Relaxed structures from a DFT study of a Si vacancy near the interface of SiO2 on 4H-SiC(1-100)

They can include metastable forms and reference structures, such as a clean host or a free molecule. Learned potentials proposed many of the starting structures, and made any amorphous part.

A periodic cell (C80H4O69Si111, charge -2), relaxed in r2SCAN:
264
Lattice="12.3112 0 0 0 10.0772 0 -0.1149 0.7693 25.09" pbc="T T T"
Si 4.575 5.253 0.14
C 4.639 7.174 0.143
Si 7.676 5.147 0.229
C 1.517 7.147 0.246
C 7.798 7.051 0.227
H 3.026 10.053 0.173
Si 1.52 5.25 0.291
Si 10.827 5.105 0.443
C 10.781 6.994 0.427
Si 0.013 2.608 1.143
Si 6.112 2.685 1.146
Si 3.034 2.766 1.099
C 6.107 4.568 1.056
C 3.095 4.655 1.102
Si 3.086 7.759 1.126
Si 6.184 7.76 1.062
Si 9.214 2.67 1.248
C 0.088 4.473 1.185
C 9.197 4.512 1.165
Si 9.249 7.73 1.231
C 3.06 9.618 1.18
C 6.178 9.645 1.165
C 9.205 9.627 1.201
C 12.246 9.576 1.214
Si 0.015 7.684 1.258
Si 4.593 0.205 2.022
C 1.546 2.012 1.984
C 4.556 2.101 1.99
Si 1.511 0.145 2.054
Si 7.675 0.178 2.103
Si 10.745 0.154 2.119
C 10.767 2.05 2.084
C 7.644 2.074 2.075
Si 6.081 5.223 2.883
Si 2.923 5.317 2.855
C 6.161 7.122 2.861
C 3.099 7.191 2.896
Si 9.253 5.186 2.959
C 0.039 7.007 3.002
C 9.232 7.086 2.975
Si 0.422 4.944 3.091
Si 1.339 2.758 3.737
Si 4.509 2.744 3.781
Si 7.638 2.711 3.834
C 4.499 4.627 3.776
C 7.644 4.596 3.808
C 10.809 4.564 3.839
Si 7.68 7.728 3.818
Si 10.802 7.675 3.85
Si 4.607 7.782 3.777
C 1.496 9.591 3.85
C 4.584 9.675 3.81
Si 10.745 2.699 3.852
Si 1.537 7.668 3.869
C 7.663 9.621 3.857
C 10.739 9.58 3.865
Si 12.272 0.149 4.739
Si 3.007 0.224 4.687
Si 6.109 0.212 4.702
Si 9.208 0.174 4.732
C 12.235 2.014 4.742
C 6.074 2.106 4.679
C 9.181 2.071 4.718
C 2.951 2.156 4.657
Si 7.646 5.234 5.586
Si 10.81 5.218 5.584
Si 4.474 5.257 5.552
C 7.659 7.128 5.601
C 10.751 7.109 5.634
C 4.575 7.151 5.569
C 1.505 6.951 5.696
C 1.46 5.348 5.897
Si 6.083 2.735 6.441
Si 2.959 2.793 6.423
C 2.852 4.705 6.447
Si 9.202 2.722 6.482
Si -0.02 2.764 6.459
C 6.056 4.62 6.45
C 9.22 4.607 6.486
C 0.1 4.684 6.484
Si -0.016 7.713 6.526
Si 3.022 7.737 6.493
Si 9.212 7.746 6.489
Si 6.112 7.761 6.464
C 3.02 9.646 6.471
C 9.206 9.641 6.512
C 12.278 9.606 6.515
C 6.11 9.657 6.48
C 4.53 2.131 7.3
C 7.638 2.103 7.343
Si 4.553 10.294 7.334
C 1.474 2.094 7.363
C 10.751 2.126 7.395
Si 1.489 10.278 7.368
Si 7.656 10.283 7.36
Si 10.754 10.285 7.386
Si 6.088 5.244 8.218
C 6.126 7.138 8.245
Si 9.203 5.24 8.257
Si 12.266 5.24 8.276
Si 3.004 5.253 8.255
C 3.05 7.144 8.294
C 9.198 7.135 8.277
C 12.259 7.128 8.322
Si 1.468 2.72 9.121
Si 4.561 2.734 9.059
Si 7.641 2.729 9.105
C 7.632 4.616 9.089
Si 4.604 7.756 9.138
Si 7.66 7.765 9.143
C 4.577 9.644 9.117
C 7.663 9.652 9.143
Si 10.736 2.738 9.18
C 1.474 4.604 9.175
C 4.58 4.617 9.164
C 10.711 4.622 9.228
Si 1.498 7.763 9.156
Si 10.719 7.764 9.185
C 1.485 9.651 9.165
C 10.742 9.658 9.181
C 3.033 2.067 9.916
C 6.084 2.092 9.946
C 9.174 2.097 10.018
Si 3.043 10.249 10.003
Si 6.11 10.286 9.982
Si 9.2 10.293 10.038
C -0.033 2.116 10.117
Si -0.038 10.291 10.082
Si 7.631 5.252 10.833
Si 1.469 5.253 10.92
C 1.505 7.145 10.948
C 4.651 7.134 10.935
C 7.665 7.151 10.94
Si 4.628 5.238 10.967
Si 10.701 5.274 11.017
C 10.697 7.169 11.006
Si 3.018 2.719 11.605
Si 6.049 2.696 11.694
Si 9.191 2.705 11.783
C 3.02 4.606 11.755
C 9.105 4.582 11.777
Si 3.097 7.714 11.778
Si -0.045 7.779 11.816
Si 6.158 7.819 11.828
C 3.06 9.587 11.8
C 6.123 9.694 11.76
C 9.204 9.71 11.839
Si -0.033 2.772 11.924
C 6.19 4.569 11.856
C 12.25 4.666 11.939
Si 9.161 7.832 11.873
C -0.034 9.643 11.893
C 4.501 2.108 12.586
C 7.584 2.134 12.624
Si 4.578 10.295 12.646
C 1.597 2.067 12.653
C 10.714 2.104 12.718
Si 1.555 10.24 12.687
Si 7.632 10.347 12.665
Si 10.744 10.308 12.786
O 8.679 4.958 13.155
O 3.271 6.944 13.242
O 12.224 7.122 13.327
Si 7.135 4.461 13.509
Si 2.978 5.351 13.451
O 6.366 7.517 13.468
O 8.96 7.582 13.516
Si 0.07 5.521 13.613
H 10.639 2.497 13.741
O 7.287 2.849 13.883
O 2.112 2.535 13.959
Si 3.756 2.79 14.114
H 4.617 9.845 14.055
O 1.552 5.266 14.206
O 1.714 9.741 14.231
O 7.594 9.743 14.191
O 3.991 4.418 14.336
Si 7.641 8.114 14.333
O 10.805 9.84 14.368
O 11.374 5.102 14.811
O 6.64 5.133 14.864
O 4.202 2.085 15.479
O 2.788 7.752 15.746
Si 1.755 9.011 15.663
O 7.642 7.835 15.934
Si 11.18 9.415 15.886
O 0.231 8.527 15.965
Si 11.328 4.691 16.37
Si 6.107 5.169 16.379
O 11.009 3.105 16.465
O 5.08 6.424 16.456
O 9.959 8.669 16.61
O 11.507 0.621 16.798
Si 3.991 7.541 16.826
O 2.274 10.097 16.768
Si 4.192 2.848 16.903
O 5.48 3.796 16.963
O 2.948 3.868 17.064
O 0.443 4.938 17.139
O 10.12 5.462 17.101
O 4.63 9.043 17.081
Si 8.505 8.356 17.243
O 7.418 5.271 17.275
Si 11.695 2.038 17.471
O 0.937 2.428 17.698
Si 3.592 10.157 17.724
Si 1.534 3.933 17.824
O 4.166 1.586 17.929
Si 8.794 5.535 18.026
O 7.797 9.648 17.977
O 3.27 7.117 18.218
O 8.667 7.147 18.349
O 11.044 2.138 18.937
O 8.895 4.363 19.16
O 3.223 9.597 19.201
O 1.836 4.331 19.354
Si 8.049 10.197 19.522
Si 3.374 8.015 19.568
O 9.619 9.778 19.643
O 7.919 1.782 19.8
O 4.866 7.765 20.126
Si 8.582 3.249 20.339
O 11.745 8.164 20.325
Si 11.309 2.159 20.54
O 2.13 7.6 20.482
O 7.045 9.307 20.485
Si 10.713 9.36 20.761
Si 1.246 4.338 20.864
O 0.235 3.08 20.994
O 0.42 5.733 21.029
O 11.566 10.718 21.046
O 9.937 2.798 21.107
Si 0.647 7.34 21.073
Si 6.141 8.055 21.085
O 6.97 6.667 21.259
O 7.804 4.175 21.451
O 2.488 4.14 21.907
O 9.743 8.933 21.965
Si 7.839 5.641 22.196
O 9.288 6.404 22.351
O 5.495 8.34 22.523
O 0.632 7.889 22.57
Si 9.438 7.857 23.108
O 2.946 8.944 23.117
Si 2.794 4.511 23.468
Si 4.483 8.919 23.629
O 4.168 5.399 23.693
O 7.362 5.456 23.739
Si 1.417 8.76 23.674
O 0.767 10.266 23.686
O 4.98 10.486 23.733
O 1.512 5.443 23.838
O 10.488 0.81 23.901
O 7.656 0.873 23.868
O 8.047 8.208 23.913
H 10.743 5.477 24.11
O 10.707 8.078 24.09
O 2.877 3.25 24.524
Si 11.98 0.976 24.591
Si 6.182 1.105 24.57
Si 9.078 1.172 24.628
O -0.114 2.596 24.749
O 5.978 2.717 24.748
O 9.091 2.795 24.83

A periodic cell (C80H4O69Si111, charge +1, net moment 1 μB), relaxed in r2SCAN:
264
Lattice="12.3112 0 0 0 10.0772 0 -0.1149 0.7693 25.09" pbc="T T T"
Si 7.599 5.181 0.185
Si 4.497 5.299 0.214
C 7.742 7.085 0.206
C 1.477 7.202 0.245
C 4.586 7.21 0.168
H 3.02 10.054 0.187
Si 1.461 5.314 0.34
Si 10.738 5.163 0.353
C 10.728 7.056 0.367
Si 6.08 2.704 1.146
C 6.051 4.59 1.076
C 9.133 4.558 1.124
Si 3.038 7.786 1.133
Si 6.146 7.787 1.056
Si 9.171 2.715 1.22
Si 12.285 2.675 1.175
Si 3.008 2.808 1.159
C 12.285 4.558 1.198
Si 9.197 7.776 1.192
Si 12.265 7.787 1.174
C 3.026 9.657 1.212
C 6.154 9.669 1.167
C 9.181 9.67 1.177
C 12.228 9.666 1.2
C 2.998 4.699 1.254
Si 4.582 0.216 2.027
C 4.539 2.115 2.026
Si 1.485 0.223 2.061
Si 7.655 0.203 2.086
Si 10.711 0.206 2.09
C 1.514 2.134 2.083
C 7.622 2.1 2.069
C 10.728 2.099 2.071
Si 6.095 5.232 2.889
Si 9.158 5.228 2.904
C 6.129 7.128 2.864
C 9.189 7.124 2.945
C 12.256 7.127 2.93
C 3.036 7.163 2.93
Si 12.246 5.235 2.959
Si 2.993 5.288 3.024
Si 4.568 2.711 3.808
Si 7.645 2.714 3.826
Si 10.726 2.72 3.827
C 4.549 4.598 3.848
C 7.627 4.603 3.805
C 10.697 4.607 3.806
Si 1.48 7.74 3.816
Si 7.652 7.748 3.811
Si 4.585 7.757 3.783
Si 10.728 7.756 3.827
C 1.488 9.638 3.838
C 4.583 9.649 3.818
C 7.66 9.634 3.847
C 10.725 9.641 3.85
Si 1.486 2.774 3.871
C 1.438 4.707 4.017
Si 3.033 0.179 4.708
Si 6.121 0.188 4.708
Si 9.196 0.195 4.731
Si 12.269 0.198 4.718
C 3.037 2.117 4.727
C 6.109 2.083 4.698
C 9.192 2.091 4.715
C 12.268 2.094 4.708
C 1.133 5.384 5.403
Si 4.654 5.211 5.599
Si 7.673 5.233 5.58
Si 10.73 5.251 5.566
C 1.427 6.931 5.563
C 4.582 7.088 5.584
C 7.658 7.122 5.591
C 10.721 7.133 5.598
Si 0 2.768 6.442
C 0.073 4.698 6.352
Si 3.089 2.663 6.502
Si 6.15 2.684 6.465
Si 9.223 2.713 6.485
C 6.141 4.573 6.487
C 9.217 4.6 6.477
Si 3.01 7.647 6.455
Si 6.133 7.735 6.484
Si 12.26 7.728 6.485
Si 9.2 7.756 6.49
C -0.022 9.627 6.485
C 3.025 9.573 6.467
C 6.129 9.621 6.479
C 9.217 9.645 6.502
C 1.518 2.108 7.346
C 4.613 2.055 7.34
C 7.683 2.075 7.357
C 10.788 2.123 7.374
Si 1.511 10.25 7.363
Si 4.582 10.214 7.351
Si 7.678 10.259 7.376
Si 10.766 10.281 7.385
Si 0.002 5.25 8.207
Si 6.159 5.217 8.249
C 3.071 7.071 8.248
C 6.159 7.105 8.247
Si 3.111 5.194 8.325
Si 9.233 5.232 8.254
C -0.029 7.129 8.274
C 9.221 7.124 8.263
Si 1.504 2.686 9.13
Si 4.619 2.678 9.1
Si 7.686 2.701 9.128
C 1.522 4.574 9.103
C 7.687 4.589 9.1
Si 1.516 7.734 9.143
Si 4.639 7.713 9.14
C 1.517 9.625 9.143
C 4.601 9.596 9.12
C 7.692 9.629 9.145
Si 10.778 2.721 9.171
C 4.647 4.569 9.171
C 10.776 4.611 9.161
Si 7.692 7.745 9.158
Si 10.74 7.753 9.179
C 10.77 9.645 9.164
C 3.069 2.037 9.914
C 6.132 2.057 9.967
C 9.223 2.081 10.012
Si 3.071 10.215 10.013
Si 6.143 10.25 10
Si 9.233 10.274 10.047
C 0.004 2.095 10.099
Si -0.012 10.266 10.083
Si 7.67 5.231 10.848
Si 1.508 5.234 10.906
C 1.533 7.122 10.917
C 4.677 7.102 10.924
C 7.696 7.128 10.937
Si 4.671 5.212 11.001
Si 10.748 5.258 10.992
C 10.726 7.15 10.983
Si 3.053 2.688 11.618
Si 6.086 2.667 11.725
C 3.05 4.58 11.736
Si 9.233 2.681 11.791
C 9.149 4.555 11.758
Si 3.123 7.692 11.773
Si -0.018 7.76 11.805
Si 6.19 7.795 11.836
C 3.087 9.561 11.792
C 6.15 9.667 11.764
C 9.237 9.69 11.834
Si 0.003 2.749 11.924
C 6.231 4.542 11.859
C -0.023 4.645 11.907
Si 9.19 7.813 11.879
C -0.005 9.622 11.876
C 1.626 2.041 12.647
C 4.531 2.082 12.596
C 7.627 2.11 12.63
C 10.755 2.084 12.712
Si 1.58 10.213 12.693
Si 4.605 10.267 12.659
Si 7.665 10.321 12.677
Si 10.777 10.287 12.796
O 8.729 4.944 13.133
O 3.291 6.918 13.223
O -0.057 7.097 13.303
Si 7.188 4.447 13.53
Si 3.001 5.327 13.453
O 6.395 7.485 13.46
O 8.985 7.558 13.508
Si 0.09 5.5 13.614
H 10.687 2.477 13.738
O 2.134 2.518 13.945
O 7.341 2.832 13.882
Si 3.778 2.766 14.135
H 4.635 9.805 14.061
O 1.573 5.235 14.186
O 1.734 9.7 14.217
O 7.62 9.712 14.188
O 4.02 4.395 14.317
Si 7.666 8.082 14.344
O 10.835 9.822 14.363
O 11.391 5.077 14.794
O 6.669 5.122 14.864
O 4.204 2.068 15.498
O 2.798 7.728 15.74
Si 1.766 8.987 15.669
O 7.654 7.803 15.933
Si 11.194 9.406 15.899
O 0.239 8.508 15.956
Si 11.343 4.676 16.368
Si 6.12 5.157 16.387
O 5.079 6.401 16.45
O 11.032 3.089 16.451
O 9.952 8.677 16.598
O 2.288 10.094 16.743
O 11.532 0.611 16.803
Si 3.991 7.516 16.837
Si 4.206 2.832 16.931
O 5.5 3.774 16.949
O 2.967 3.857 17.106
O 0.462 4.928 17.128
O 10.13 5.448 17.087
O 4.627 9.016 17.099
Si 8.506 8.349 17.247
O 7.43 5.269 17.275
Si 11.707 2.031 17.477
O 0.945 2.423 17.724
Si 3.59 10.141 17.725
Si 1.54 3.928 17.845
O 4.181 1.562 17.942
Si 8.809 5.532 18.022
O 7.765 9.634 17.958
O 3.253 7.09 18.221
O 8.686 7.143 18.35
O 11.034 2.142 18.934
O 8.898 4.369 19.167
O 3.172 9.585 19.19
O 1.804 4.342 19.385
Si 8.006 10.207 19.495
Si 3.319 8.006 19.561
O 9.581 9.795 19.613
O 7.881 1.79 19.782
O 4.796 7.771 20.164
Si 8.555 3.248 20.323
O 11.671 8.151 20.354
Si 11.275 2.157 20.538
O 2.065 7.6 20.471
O 6.998 9.318 20.468
Si 10.656 9.376 20.741
Si 1.194 4.34 20.882
O 0.197 3.076 21.025
O 9.898 2.784 21.109
O 0.373 5.733 21.079
Si 0.592 7.341 21.074
Si 6.097 8.072 21.068
O 11.527 10.714 21.052
O 6.923 6.68 21.243
O 7.775 4.178 21.446
O 9.647 8.986 21.939
O 2.418 4.152 21.969
Si 7.781 5.646 22.166
O 9.219 6.427 22.376
O 5.486 8.349 22.539
O 0.602 7.904 22.581
Si 9.35 7.904 23.066
O 2.922 8.97 23.117
Si 2.715 4.516 23.515
Si 1.391 8.803 23.642
Si 4.46 8.936 23.612
O 7.273 5.476 23.719
O 0.762 10.321 23.694
O 4.944 10.504 23.75
O 4.058 5.432 23.804
O 7.628 0.917 23.863
O 10.489 0.897 23.896
O 1.435 5.431 23.939
O 7.976 8.262 23.908
H 10.702 5.5 24.04
O 10.628 8.146 24.043
Si 6.153 1.131 24.556
Si 11.98 1.063 24.567
Si 9.057 1.224 24.594
O 2.835 3.28 24.608
O -0.085 2.68 24.787
O 5.934 2.74 24.759
O 9.063 2.846 24.811

A periodic cell (C80H4O69Si111, charge +1, net moment 1 μB), relaxed in r2SCAN:
264
Lattice="12.3112 0 0 0 10.0772 0 -0.1149 0.7693 25.09" pbc="T T T"
Si 7.63 5.153 0.185
Si 4.549 5.258 0.151
C 1.496 7.147 0.228
C 7.769 7.056 0.212
C 4.609 7.167 0.156
H 3.026 9.983 0.179
Si 10.748 5.119 0.343
Si 1.485 5.262 0.273
C 10.75 7.007 0.382
Si 12.291 2.605 1.129
Si 3.041 2.739 1.089
Si 6.104 2.674 1.134
C 0.008 4.492 1.144
C 9.162 4.521 1.135
C 6.078 4.561 1.058
Si 3.055 7.728 1.121
Si 6.168 7.759 1.054
Si 9.188 2.675 1.222
C 3.031 4.635 1.155
Si 9.221 7.742 1.203
Si 12.298 7.719 1.185
C 3.046 9.594 1.207
C 6.169 9.641 1.159
C 9.195 9.635 1.18
C 12.238 9.598 1.196
Si 4.597 0.183 2.02
C 1.533 2.046 1.997
C 4.553 2.083 1.997
Si 1.499 0.131 2.051
Si 7.668 0.175 2.089
Si 10.726 0.162 2.093
C 7.637 2.073 2.067
C 10.752 2.059 2.066
Si -0.014 5.14 2.899
Si 3.085 5.228 2.877
Si 6.111 5.216 2.872
Si 9.194 5.205 2.916
C 3.047 7.091 2.928
C 6.148 7.111 2.861
C 0.003 7.035 2.958
C 9.22 7.097 2.958
Si 1.504 2.656 3.75
Si 4.57 2.696 3.79
Si 7.654 2.698 3.827
Si 10.744 2.686 3.829
C 4.55 4.585 3.813
C 7.649 4.59 3.806
C 10.774 4.57 3.823
Si 4.605 7.745 3.798
Si 7.67 7.733 3.82
C 1.502 9.57 3.848
C 4.586 9.638 3.804
C 7.671 9.62 3.847
Si 1.519 7.645 3.885
Si 10.759 7.714 3.851
C 10.75 9.61 3.853
Si -0.019 0.167 4.73
Si 3.036 0.173 4.705
Si 6.124 0.187 4.711
Si 9.208 0.178 4.736
C -0.01 2.103 4.698
C 3.02 2.115 4.684
C 6.106 2.082 4.685
C 9.207 2.078 4.712
Si 7.66 5.239 5.591
Si 4.515 5.257 5.59
Si 10.815 5.25 5.601
C 4.591 7.141 5.579
C 7.669 7.13 5.597
C 10.756 7.129 5.619
C 1.513 6.932 5.709
C 1.506 5.386 6.039
Si 6.11 2.724 6.455
Si 9.221 2.724 6.487
Si 0.017 2.771 6.477
Si 2.987 2.771 6.464
C 6.081 4.612 6.456
C 9.245 4.613 6.473
C 0.142 4.701 6.465
C 2.868 4.702 6.462
Si -0.026 7.731 6.537
Si 3.055 7.732 6.516
Si 6.132 7.762 6.484
Si 9.211 7.758 6.502
C -0.017 9.63 6.499
C 3.032 9.633 6.478
C 6.124 9.653 6.483
C 9.219 9.65 6.506
C 4.553 2.127 7.307
C 7.662 2.106 7.342
C 1.496 2.094 7.369
C 10.781 2.136 7.376
Si 1.506 10.277 7.389
Si 4.574 10.287 7.355
Si 7.67 10.286 7.374
Si 10.764 10.292 7.397
Si 6.111 5.246 8.235
C 6.14 7.138 8.248
Si 9.217 5.249 8.264
Si -0.029 5.26 8.307
Si 3.03 5.257 8.307
C 3.063 7.144 8.299
C 9.213 7.142 8.272
C 12.271 7.144 8.318
Si 1.485 2.72 9.147
Si 4.582 2.731 9.08
Si 7.662 2.732 9.119
C 7.654 4.619 9.085
C 4.592 9.646 9.121
C 7.679 9.657 9.143
Si 10.758 2.74 9.188
C 1.488 4.61 9.178
C 4.598 4.617 9.162
C 10.734 4.628 9.207
Si 1.513 7.772 9.18
Si 4.623 7.76 9.159
Si 7.674 7.77 9.158
Si 10.727 7.776 9.201
C 1.5 9.656 9.166
C 10.757 9.667 9.176
C 3.05 2.071 9.922
C 6.105 2.095 9.949
C 9.197 2.104 10.012
Si 3.06 10.253 10.023
Si 6.127 10.289 9.997
C -0.017 2.122 10.118
Si -0.025 10.296 10.099
Si 9.215 10.298 10.05
Si 7.645 5.258 10.841
Si 1.482 5.259 10.945
C 4.664 7.138 10.938
C 7.679 7.155 10.938
Si 4.644 5.244 10.99
Si 10.721 5.282 11.027
C 1.517 7.15 10.951
C 10.71 7.175 11.004
Si 3.036 2.723 11.624
Si 6.064 2.698 11.711
Si 9.209 2.707 11.793
C 3.035 4.611 11.759
C 9.12 4.583 11.768
Si 3.111 7.721 11.792
Si -0.033 7.788 11.828
Si 6.173 7.824 11.838
C 3.074 9.592 11.803
C 6.137 9.698 11.762
C 9.219 9.716 11.838
Si -0.018 2.778 11.944
C 6.206 4.571 11.851
C -0.049 4.673 11.942
Si 9.172 7.839 11.885
C -0.021 9.65 11.891
C 4.517 2.111 12.593
C 7.602 2.136 12.624
C 1.611 2.07 12.66
C 10.729 2.108 12.723
Si 1.567 10.243 12.704
Si 4.593 10.299 12.661
Si 7.647 10.349 12.678
Si 10.757 10.312 12.802
O 8.696 4.969 13.138
O 3.288 6.947 13.243
O 12.232 7.127 13.327
Si 7.155 4.47 13.522
Si 2.992 5.356 13.47
O 6.379 7.515 13.464
O 8.968 7.583 13.514
Si 0.076 5.529 13.633
H 10.651 2.502 13.747
O 7.309 2.857 13.876
O 2.127 2.544 13.958
Si 3.772 2.791 14.135
H 4.631 9.839 14.064
O 1.561 5.269 14.205
O 1.723 9.727 14.23
O 7.605 9.74 14.192
O 4.009 4.419 14.336
Si 7.65 8.11 14.345
O 10.813 9.833 14.367
O 11.371 5.104 14.81
O 6.648 5.141 14.863
O 4.217 2.079 15.487
O 2.79 7.745 15.748
Si 1.756 9.004 15.675
O 7.64 7.824 15.936
Si 11.18 9.411 15.896
O 0.23 8.521 15.961
Si 11.33 4.693 16.375
Si 6.112 5.17 16.387
O 11.011 3.106 16.457
O 5.078 6.418 16.457
O 9.949 8.673 16.606
O 11.509 0.62 16.796
Si 3.989 7.534 16.833
O 2.276 10.101 16.762
Si 4.205 2.841 16.919
O 5.492 3.791 16.962
O 2.957 3.86 17.066
O 0.453 4.938 17.127
O 10.129 5.467 17.109
O 4.625 9.034 17.097
Si 8.499 8.355 17.247
O 7.428 5.273 17.27
Si 11.694 2.039 17.465
O 0.934 2.427 17.701
Si 3.588 10.155 17.728
Si 1.537 3.928 17.813
O 4.172 1.579 17.94
Si 8.799 5.541 18.027
O 7.77 9.644 17.966
O 3.261 7.104 18.223
O 8.666 7.151 18.357
O 11.032 2.138 18.93
O 8.892 4.373 19.17
O 3.195 9.596 19.202
O 1.824 4.33 19.352
Si 8.019 10.205 19.5
Si 3.341 8.016 19.561
O 9.592 9.786 19.624
O 7.896 1.785 19.79
O 4.817 7.771 20.167
Si 8.569 3.244 20.323
O 11.697 8.148 20.342
Si 11.288 2.152 20.528
O 2.091 7.604 20.478
O 7.02 9.314 20.481
Si 10.679 9.367 20.737
Si 1.217 4.323 20.843
O 0.217 3.065 21.006
O 0.398 5.718 21.046
O 11.542 10.71 21.048
O 9.917 2.786 21.108
Si 0.613 7.325 21.053
Si 6.122 8.062 21.067
O 6.951 6.671 21.242
O 7.789 4.164 21.453
O 2.459 4.125 21.911
O 9.692 8.963 21.95
Si 7.807 5.634 22.162
O 9.249 6.407 22.374
O 5.516 8.325 22.546
O 0.612 7.859 22.573
Si 9.39 7.88 23.071
O 2.94 8.928 23.112
Si 2.758 4.476 23.454
Si 1.407 8.756 23.627
Si 4.478 8.908 23.606
O 4.104 5.391 23.743
O 7.306 5.459 23.717
O 0.775 10.269 23.683
O 4.95 10.479 23.749
O 10.489 0.832 23.892
O 7.64 0.881 23.859
O 1.469 5.386 23.875
O 8.019 8.239 23.921
H 10.703 5.462 24.027
O 10.669 8.105 24.058
Si 6.166 1.102 24.55
O 2.869 3.229 24.538
Si 11.981 0.992 24.553
Si 9.067 1.182 24.595
O -0.094 2.612 24.749
O 5.958 2.713 24.746
O 9.086 2.805 24.812
